We ran r²SCAN on Ca2CuSnGeAs (space group P63mc) and found that its net spin moment is 0.00 μB per atom.